crystal & symmetry & case & method & remark & result \\
\hline
methanol adsorbed on clean MgO(100) & - & coverage 0.71 per nm², intact & r2SCAN+rVV10 & - & net charge of the adsorbed species by Bader partitioning -0.08 e; VL shift upon adsorption -0.08 eV \\
otherwise bare Si(001)-2×1 with one C atom in the nearest like top site that isn't bonded to the site & - & reaction GeH3* → GeH2* + H* (decomposition of an adsorbed fragment; the group's H moves to a surface Si atom that is three or more bonds from its site, and its Ge atom bonds to a surface Si atom that is bonded to its site) at the two atoms of one dimer (Si-GeH3 and Si-H), 2.36 nm² cell & r2SCAN+rVV10 & a bare dimer is flat rather than buckled in some state; a structure isn't fully relaxed & ΔZPE‡ -0.03 eV \\
InGaZnO4 (amorphous, low density, 4.75 g/cm³) & - & In atom (bonded to 4 O; 3.86 Å from the defect) at an O vacancy holding one H (charge +1; as H on metal; the missing O was bonded to 1 Ga and 3 Zn; nearest metals Ga at 1.7 Å, Zn at 2.0 Å, Zn at 2.3 Å, Zn at 2.6 Å and Ga at 3.8 Å) & HSE06 on r2SCAN geometries & such values missed their lab check, which had only other elements; a learned potential made the glass & ¹¹⁵In nuclear quadrupole coupling constant (C_Q) 170 MHz \\
AlN(0001) with Al on-top site coverages θ(NH2) = 0.75 and θ(NH3) = 0.25 & - & band of the symmetric N-H stretch of weakly hydrogen-bonded NH2 bonded to Al (6 modes per cell), 1.0 nm² cell & rev-vdW-DF2 & the slab has an unscreened polarization field & average bond length for the stretching mode 1.021 Å \\
Nb single atom on free-standing graphene with a V_C defect whose 3 nearest-neighbour atoms are substituted by N & - & - & HSE06+rVV10 on r2SCAN+rVV10 geometries & the same calculation in r2SCAN+rVV10 missed its lab check & binding energy at the most stable site, relative to the free atom (positive = bound) 5.81 eV; lowest-energy-site energy with respect to an adatom on the pristine monolayer -4.61 eV \\
decomposition step of surface-bound cyclic C(CH3)CH2CH2CHCHCH to cyclic C(CH3)CH2CHCHCHCH plus adsorbed H on Mo(110) & - & - & rev-vdW-DF2 & not checked against measurements & reaction energy with each species adsorbed separately -0.57 eV \\
TiN (100) surface, no adsorbates & - & 0.71 nm² cell & r2SCAN+rVV10 & - & work function 2.80 eV \\
reaction Al(Me-amd)(CH3)2* → Al(Me-amd)(CH3)* + CH3* on Rh(111) & - & Me-amd: N,N'-dimethylacetamidinate & rev-vdW-DF2 & - & breaking Al-C bond distance at the TS 2.45 Å; TS imaginary mode frequency with a frozen slab (absolute value) 70 cm^-1; net Bader charge on the adsorbate in the activated complex 0.47 e; ZPE difference between transition state and initial state -0.06 eV \\
monoclinic hafnium(IV) oxide & P21/c & H interstitial defect neighboring a F interstitial defect, charge -1, spin 1/2, about C1 symmetry, nucleus: Hf with 7 O at 2.07 to 2.25 Å, 3.19 Å from the atom with the most spin & r2SCAN on HSE06 geometries & this charge is never the stable one & ∫(ρ↑ − ρ↓) dV over the atom's Voronoi cell 0.152 electrons \\
β-phase Si3N4(0001) with 6.0 NH2 and 6.0 NH per square nanometre and SiH2I2 adsorbed on it & - & coverage 0.67 per nm², intact & ωB97M-V//r2SCAN+rVV10 & not checked against measurements & ΔE_ads (negative means binding) -0.71 eV \\
Ga2O3 (amorphous) & - & 16 O atoms (those within 4 Å of the defect) at an O vacancy (charge +2; the missing O was bonded to 3 Ga; nearest metals Ga at 1.7 Å, Ga at 2.0 Å, Ga at 2.0 Å, Ga at 3.0 Å and Ga at 3.5 Å) & r2SCAN & not checked against measurements; a learned potential made the glass; includes a lasting rearrangement of the glass; without the cell's charged background, about 0.2 eV higher per unit of positive charge & mean initial-state O 1s core-level shift (CLS) in binding energy vs. the same atoms without the defect 0.21 eV \\
Si(100)-2×1 surface saturated with H–Si–Si–OH dimers, all oriented the same way within a row & - & Cl atom (bonded to Si of the surface) of reacted BCl3 (split into BCl2HO (with OH from the slab, with no bond to the surface) and Cl (on Si)), coverage 0.85 per nm² & HSE06 ΔSCF on r2SCAN+rVV10 geometries & not checked against measurements; other products may be lower & Cl 2p3/2 core-electron binding energy shift (ΔCEBE) relative to Cl bound to B in an isolated BCl3 molecule -3.29 eV \\
uncovered (111) face of platinum & - & O atom (in C8H10O2Ru; bonded to C; one of 2 alike) of the adsorbed product of the step Ru(dmbd)(CO)3 → Ru(dmbd)(CO)2* + CO* (dmbd = 2,3-dimethylbutadiene), coverage 0.94 per nm² & r2SCAN+rVV10 & the program warned about the relaxation's electronic state; the product may have lower forms & length of the O–C bond 1.17 Å; Δz above the uppermost heavy atom of the adsorbate-free surface 3.0 Å \\
aluminum segregated at the Cu(111)∥N-terminated wz-AlN(000-1) coincidence interface & - & substituting on the most open Cu site, one solute atom per 0.72 nm², matched at 13:9 surface cells, rotated by 13.9°, AlN strained by -2.2% and -2.2% & r2SCAN & not checked against measurements; an idealized interface, with no sites tried inside the AlN & segregation energy relative to a substitutional site in bulk Cu (negative = favorable segregation) -0.87 eV \\
amorphous SiO2 with 4.1×10¹⁴ OH/cm² & - & reaction O-H* + Mo(cht)(CO)3 → O-Mo(CO)3(cht·H)* (Mo(cht)(CO)3 = tricarbonyl(cycloheptatriene)molybdenum) at a full inhibitor layer of butylphosphonic acid (bound by BuPO3H2 + OH* → PC4H10O3* + H2O; 3.4 per nm²), less one molecule per cell,, 1.45 nm² cell, gas at 10 Pa & transition-state theory on ωB97M-V//r2SCAN+rVV10 & not checked against measurements; one patch of a glass that a learned potential made; the slab has a lower form; with estimated vibrations & log10(k/s⁻¹) from the adsorbed state at 250 °C 0.2 \\
amorphous oxide of In and Zn in the atomic ratio 1:3 & - & In atom (bonded to 5 O; 2.20 Å from the defect) at an O vacancy (charge +2; the missing O was bonded to 2 In and 2 Zn; nearest metals In at 2.2 Å, Zn at 2.5 Å, Zn at 2.5 Å, In at 2.7 Å and In at 3.2 Å) & HSE06 on r2SCAN geometries & such values missed their lab check, which had only other elements; a learned potential made the glass & ¹¹⁵In nuclear quadrupole coupling constant (C_Q) 278 MHz \\
short-circuited IrAl(110)/ZrO2(001)/IrAl(110) capacitor with a ferroelectric Pca2_1 film & - & 8 cation planes thick, CsCl-type IrAl strained to fit the film, abrupt single-domain model, polarization counted from cubic fluorite & r2SCAN+rVV10 & not checked against measurements & mid-film out-of-plane polarization as a fraction of the bulk value 107 % \\
wurtzite Al0.83Sc0.17N with Y on 2.08% of the cation sites & - & stress-free, one quasi-random Al39Sc8YN48 cell & HSE06 & the same calculation in r2SCAN+rVV10 missed its lab check & electromechanical coupling coefficient k_t² 12.6 % \\
dissociative attachment process e + SiHFBr → F + SiHBr⁻ in the gas phase & - & - & ωB97M-V//ωB97X-D3(BJ) & not checked against measurements & 0 K thermochemical limit for the reaction 3.75 eV \\
Al(N(CH3)2)2(Me-amd) adsorbed on Al-terminated θ-CuAl2(001) & - & Me-amd: N,N'-dimethylacetamidinate & detailed balance with unit sticking on r2SCAN+rVV10//rev-vdW-DF2 & the same calculation in rev-vdW-DF2 missed its lab check on binding energies & log10 of the desorption rate constant in s⁻¹ at 200 °C -5.9; log10 of the desorption rate constant in s⁻¹ at 300 °C -0.7; log10 of the desorption rate constant in s⁻¹ at 400 °C 2.9 \\
amorphous InGaZnO_x (In/Ga/Zn molar ratio 2/1/1) & - & Ga atom (bonded to 4 O at 1.78 to 1.91 Å), defect-free, quenched sample 7 & r2SCAN with semicore states & such values missed their lab check; a learned potential made the glass; the sign means little, as η is near 1 & gallium-71 quadrupolar coupling C_Q -18.6 MHz \\
(110) RuAl with 4.0 Br nm⁻² on its terrace & - & etch step *AlBr + *Br → AlBr2(g) (the Al is an adatom, and takes Br from the terrace), 1.00 nm² cell & RPBE//r2SCAN+rVV10 & not checked against measurements; its electronic state is in doubt; other bonds change too; r2SCAN+rVV10's magnetism here may be an artefact; the open-shell product is less sure & overall reaction energy to the desorbed products 2.87 eV; energy of the desorbed gaseous product relative to its adsorbed state 2.91 eV; product desorption energy from the most stable adsorption geometry found 2.65 eV \\
H-covered Ge(111) & - & reaction SiH2Cl2(g) + H* → SiHCl2* + H2(g) (exchange with a surface group; the two bonds swap partners) at a surface Ge atom, 1.25 nm² cell & transition-state theory on rev-vdW-DF2//r2SCAN+rVV10 & not checked against measurements & lg(r/s⁻¹) per free surface site, gas → TS, 1 Torr, 300 °C -15.0; lg(r/s⁻¹) per free surface site, gas → TS, 1 Torr, 400 °C -12.4; lg(r/s⁻¹) per free surface site, gas → TS, 1 Torr, 500 °C -10.5; log10 k_ads→TS (k in s⁻¹) at 300 °C -5.5; log10 k_ads→TS (k in s⁻¹) at 400 °C -2.8 \\
tBuCOOH adsorbed on bare monoclinic WO3(001) & - & coverage 0.92 per nm², intact & RPBE-D3//r2SCAN+rVV10 & - & ΔE_ads (negative means binding) -0.96 eV \\
amorphous InGaZnO_x (In/Ga/Zn molar ratio 4/1/1) & - & In atom (neighbours O at 2.07, 2.08, 2.15 and 2.18 Å; nearest metal In at 3.16 Å; 1.89 Å from the defect) with the most spin in its sphere at an O vacancy holding one H (charge 0; as H on metal; the missing O was bonded to 3 In and 1 Ga; nearest metals In at 1.8 Å, In at 1.9 Å, In at 2.5 Å, In at 3.3 Å and In at 3.4 Å) & LAK on r2SCAN geometries & not checked against measurements; a learned potential made the glass; it may ionize in a larger cell; the isotropic part lacks core polarization; this form is never the stable one in HSE06 & ¹¹⁵In Fermi contact hyperfine coupling 1760 MHz; ¹¹⁵In HFCC (smallest-magnitude principal component) 1697 MHz; middle eigenvalue of the In-115 hyperfine matrix (ordered by magnitude) 1702 MHz; ¹¹⁵In hyperfine interaction along the principal axis of strongest coupling 1881 MHz \\
wurtzite-structure GaN containing 16.7 at.% zinc and 16.7 at.% zirconium relative to total cations & - & (0001) film at 0% biaxial strain, one quasi-random Ga32Zn8Zr8N48 cell & r2SCAN & not checked against measurements & open-circuit longitudinal sound velocity along the c axis 6.97 km/s \\
Pt3I8 & P41212 & - & r2SCAN+rVV10//rev-vdW-DF2 & not checked against measurements & formation energy (from solid Pt and I₂ gas) -0.47 eV/atom \\
ScAl & Pm-3m & O trapped at a vacancy of Sc, O next to 2 Al and 3 Sc, including the vacancy's formation, O taken from O2 gas, removed Sc referred to the pure element & r2SCAN & not checked against measurements; a site further from the vacancy may bind it more & heat of solution without zero-point correction -3.64 eV; E_sol (with ZPE) -3.61 eV \\
CCHCH2CCCH2CH2CO adsorbed on Ir(211) & - & - & rev-vdW-DF2 & - & net charge of the adsorbed species by Bader analysis -0.85 e; adsorption-induced work function change at a coverage of one adsorbate per 1.09 nm² -1.07 eV; upper end of the adsorbate's harmonic vibrational spectrum 3027 cm^-1 \\
attack of HF(aq) that breaks the Si–N bond of Si(NHSiH3)(NH2)2-NHSiH3 (a cluster representing silicon nitride) & - & 3 further explicit waters, etchant at 1 mol/L, associative path & r2SCAN-D4/SMD//B3LYP-D4 & this method missed its lab check & free energy of the pre-reaction complex with respect to the isolated reactants at 25 °C -2.3 kJ/mol; Gibbs energy of activation Δ‡G for TS1 measured from the isolated reactants (formation of the Si-F bond, 25 °C) 11.5 kJ/mol; free energy of intermediate 1 (adduct) at 25 °C with respect to the separated reactants -50.0 kJ/mol; relative Gibbs energy of the adduct INT2 (25 °C, separated reactants as zero) 9.1 kJ/mol; G(INT3, adduct) − G(separated reactants) at 25 °C -11.3 kJ/mol; Gibbs energy ΔG of the post-reactive complex relative to the reactants at infinite separation (25 °C) -78.9 kJ/mol \\
bare TiO2 anatase (101) & - & etch step *TiF + HF(g) → *TiF-F + H (on 1 O) (HF splitting its H-F bond; once the site has reacted with 1 HF), 1.16 nm² cell & r2SCAN+rVV10 & - & Ti-F separation at the saddle point (bond formed in the reaction) 2.41 Å; F-H separation at the saddle point (bond broken in the reaction) 1.36 Å; lower bound on the imaginary-mode wavenumber of the transition state 116 cm^-1 \\
reactant-side complex (gas-phase ligand exchange, MoOCl3 + Al(CH3)3 → MoO(CH3)Cl2 + Al(CH3)2Cl) & - & doublet & r2SCAN-D4//ωB97X-D3(BJ) & not checked against measurements & ΔH(298 K) relative to separated reactants -98.5 kJ/mol \\